Calculated properties

1. MoSTe, atomically thin sheet, two monolayers in the same orientation, sulfur above molybdenum: LDA (remark: doubtful) electron affinity (EA) 3.57 eV
2. MoWSi$_2$C$_4$ (P3m1), periodic 1/1 multilayer: LDA theoretical band gap 0.00 eV
3. cubic MgAgF$_3$: WC (remark: doubtful) hole effective mass m$_h$* harmonically averaged over directions 2.929 m_0
4. WSe$_2$, atomically thin sheet, bilayer, 0° twist, Se at the hollow site: PW91 (remark: doubtful) valence band maximum below the vacuum level 4.99 eV
5. ordered HfBr$_{1.5}$Cl$_{1.5}$ (P$\bar{6}$2m): PBE+D3(BJ) crystallographic density D$_x$ 5.123 g/cc, cell parameter a 6.598 Å, lattice parameter c 6.045 Å, mean interatomic distance between hafnium and its 8 nearest neighbouring atoms 2.706 Å
6. TaS$_2$, atomically thin sheet: PET-MAD-S 1.6 (machine-learned potential) (remark: doubtful: it includes the strain energy of another functional's geometry) formation energy from the elements -1.20 eV atom⁻¹
7. La$_2$Pt$_2$SiGe (Pmm2), periodic 2/2 multilayer: r2SCAN crystallographic density D$_x$ 9.409 g/cc, average nearest-neighbor distance 2.707 Å, cell parameter a 4.271 Å, lattice constant b 4.279 Å, lattice parameter c 14.84 Å, mean interatomic distance between germanium and its 3 nearest neighbouring atoms 2.511 Å
8. MnBi2Te4, sheet, two layers, parallel, Te over Te: PBE+D3(BJ) valence band maximum below the vacuum level 4.53 eV
9. InSn (P4/mmm), 1 + 1 superlattice: PET-OMAD-S (machine-learned potential) (remark: doubtful: it relaxed to a cell whose proportions differ from the given one's by over 8%) mean atomic volume 26.0 Å^3/atom
10. Nb3Sb (Pm-3n): PBEsol+SOC average DOS within approximately ±0.4 eV of the Fermi level 0.607 states/eV per atom
11. TaVNb2N4 (Pmm2), 1 + 1 superlattice: PET-OMat-S (machine-learned potential) formation energy from the elements -1.15 eV atom⁻¹
12. Mo$_2$TiVSi$_4$ (Pmm2): PBEsol crystallographic density D$_x$ 5.922 g/cc, average nearest-neighbor distance 2.534 Å, cell parameter a 2.907 Å, lattice constant b 7.688 Å, lattice parameter c 5.057 Å, mean interatomic distance between molybdenum and its 10 nearest neighbouring atoms 2.689 Å
13. Cd$_2$Zn$_2$Se$_2$TeS (P3m1), periodic 2/2 multilayer: PBEsol crystallographic density D$_x$ 5.447 g/cc, average nearest-neighbor distance 2.489 Å, cell parameter a 4.157 Å, lattice parameter c 27.43 Å, mean interatomic distance between tellurium and its 4 nearest neighbouring atoms 2.632 Å, mean interatomic distance between sulfur and its 4 nearest neighbouring atoms 2.483 Å
14. WSeTe, sheet, two layers, turned 180°, Te over Se: HSE06@PBE (remark: doubtful) electron affinity (EA) 4.12 eV
15. TiPtSe2Te2 (P3m1), 1 + 1 superlattice: PBEsol (remark: doubtful) average DOS within approximately ±0.4 eV of the Fermi level 0.391 states/eV per atom
16. Li$_2$BiSbS$_4$ (Pmma), periodic 2/2 multilayer: r2SCAN mean interatomic distance between antimony and its 6 nearest neighbouring atoms 2.729 Å
17. ordered In$_{0.5}$Ga$_{0.5}$Se, atomically thin sheet, bilayer, one layer rotated by 180°, Se directly above In: r2SCAN+D3(BJ) (remark: doubtful) valence band maximum below the vacuum level 6.07 eV
18. Pb2STe (Pm): MACE-MPA-0 (machine-learned potential) mean atomic volume 33.2 Å^3/atom
19. LaCoNiGe$_2$ (P4/nmm), periodic 1/1 multilayer: PBE crystallographic density D$_x$ 7.604 g/cc, average nearest-neighbor distance 2.553 Å, cell parameter a 4.177 Å, lattice parameter c 10.06 Å, mean interatomic distance between nickel and its 4 nearest neighbouring atoms 2.384 Å, mean interatomic distance between cobalt and its 4 nearest neighbouring atoms 2.372 Å
20. TaW$_2$ (Fmmm): PBEsol mean atomic volume 16.2 Å^3/atom
21. InGaSSe, atomically thin sheet, two monolayers stacked with a 180° twist, selenium over hollow sites: HSE06@PBE electron affinity (EA) 4.43 eV
22. Sn4S3Se4Te (P3m1): r2SCAN+D3(BJ) mean atomic volume 25.7 Å^3/atom
23. Li$_4$TiS$_4$ (I$\bar{4}$2m): r2SCANh theoretical band gap 3.44 eV
24. AgCuNiIn (P4/mmm), periodic 1/1 multilayer: MACE-MPA-0 (machine-learned potential) formation energy from the elements 0.03 eV atom⁻¹